First-principles data

Compound & Symmetry & System & Functional & Remark & Result \\
\hline
SnO & Cmce & - & rev-vdW-DF2 & - & direction-averaged hole mass m$_{h}$ (harmonic mean) 0.883 m_0 \\
Al$_{4}$BNP$_{4}$ & R3m & - & PBEsol & - & direction-averaged hole mass m$_{h}$ (harmonic mean) 0.391 m_0 \\
RuP$_{4}$ & C222$_{1}$ & - & TASK & - & direction-averaged hole mass m$_{h}$ (harmonic mean) 0.348 m_0 \\
GaAl$_{5}$N$_{5}$As & P1 & - & r²SCAN+D3(BJ)-ATM & - & direction-averaged hole mass m$_{h}$ (harmonic mean) 0.756 m_0 \\
C$_{5}$FeS$_{5}$ & C2/c & - & rVV10 & - & direction-averaged hole mass m$_{h}$ (harmonic mean) 1.869 m_0 \\
ordered Mg$_{0.5}$Zn$_{0.5}$Se & R3m & ε$_{biax}$ = +1.6% in the (10-10) plane & r2SCAN & - & direction-averaged hole mass m$_{h}$ (harmonic mean) 0.415 m_0; energy relative to the unstrained structure 3.677 meV atom⁻¹; average in-plane stress (σ$_{xx}$ + σ$_{yy}$)/2 (tensile > 0) 1.489 GPa \\
C$_{8}$H$_{18}$N$_{4}$O$_{6}$ & P2$_{1}$/c & 1 GPa & r²SCAN+rVV10 & - & direction-averaged hole mass m$_{h}$ (harmonic mean) 5.344 m_0 \\
Y$_{4}$CaSrO$_{8}$ & F-43m & ε$_{biax}$ = -2.4% in the (001) plane & r2SCAN & - & direction-averaged hole mass m$_{h}$ (harmonic mean) 1.552 m_0; energy relative to the unstrained structure 8.398 meV atom⁻¹; average in-plane stress (σ$_{xx}$ + σ$_{yy}$)/2 (tensile > 0) -3.357 GPa \\
YbNaCs$_{2}$Cl$_{6}$ & Fm-3m & - & rSCAN & doubtful & direction-averaged hole mass m$_{h}$ (harmonic mean) 1.885 m_0 \\
1T-Gd2CCl2 & P-3m1 & - & LDA & doubtful & direction-averaged hole mass m$_{h}$ (harmonic mean) 0.983 m_0 \\
In$_{2}$MgSe$_{2}$Te$_{2}$ & C2 & ε$_{biax}$ = -1.2% in the (001) plane & LDA & - & direction-averaged hole mass m$_{h}$ (harmonic mean) 0.230 m_0 \\
C$_{4}$H$_{6}$N$_{2}$O$_{4}$ & P-1 & 2 GPa & r²SCAN+D3(BJ) & doubtful & direction-averaged hole mass m$_{h}$ (harmonic mean) 3.072 m_0 \\
Sn$_{3}$Ca$_{4}$O$_{10}$ & I4/mmm & - & AM05 & - & direction-averaged hole mass m$_{h}$ (harmonic mean) 1.155 m_0 \\
TaInO$_{4}$ & Cmcm & ε$_{biax}$ = -1.6% in the (001) plane & optB88-vdW & - & direction-averaged hole mass m$_{h}$ (harmonic mean) 1.557 m_0; energy relative to the unstrained structure 3.401 meV atom⁻¹; average in-plane stress (σ$_{xx}$ + σ$_{yy}$)/2 (tensile > 0) -2.230 GPa \\
CsSr2BiO5 & Immm & - & r2SCAN & doubtful & direction-averaged hole mass m$_{h}$ (harmonic mean) 1.894 m_0 \\
Zn$_{2}$Cd$_{3}$MgS$_{6}$ & P3m1 & ε$_{biax}$ = -2% in the (11-20) plane & r2SCAN & - & direction-averaged hole mass m$_{h}$ (harmonic mean) 0.591 m_0; energy relative to the unstrained structure 5.752 meV atom⁻¹; average in-plane stress (σ$_{xx}$ + σ$_{yy}$)/2 (tensile > 0) -1.839 GPa \\
C$_{13}$H$_{17}$Br$_{2}$N$_{5}$O$_{2}$Pt & P-1 & - & BEEF-vdW & doubtful & direction-averaged hole mass m$_{h}$ (harmonic mean) 1.394 m_0 \\
C$_{6}$H$_{5}$IN$_{2}$ & P-1 & - & EV93 & doubtful & direction-averaged hole mass m$_{h}$ (harmonic mean) 3.873 m_0 \\
MoKCs$_{2}$Br$_{6}$ & Fm-3m & - & r²SCAN+rVV10 & - & direction-averaged hole mass m$_{h}$ (harmonic mean) 2.608 m_0; highest spin magnetic moment among all atomic sites 2.505 Bohr magnetons \\
Sc$_{2}$Sr$_{2}$O$_{5}$ & P4/mmm & - & r2SCAN & doubtful & direction-averaged hole mass m$_{h}$ (harmonic mean) 1.182 m_0 \\
Na$_{5}$PO$_{4}$Te & P4/nmm & - & r²SCAN+D4 & doubtful & direction-averaged hole mass m$_{h}$ (harmonic mean) 1.688 m_0 \\
PtFeHf$_{2}$Sb$_{2}$ & I-42d & +2.4% biaxial strain in (001), no Poisson relaxation & r²SCAN+rVV10 & doubtful & direction-averaged hole mass m$_{h}$ (harmonic mean) 0.394 m_0 \\
RhSrBaH$_{5}$ & Imm2 & +2.4% [100] uniaxial strain & HSE06 & doubtful & direction-averaged hole mass m$_{h}$ (harmonic mean) 1.552 m_0 \\
C24H56BiI9N4 & P-1 & - & HISS & doubtful: the cell may not be fully relaxed & direction-averaged hole mass m$_{h}$ (harmonic mean) 3.188 m_0 \\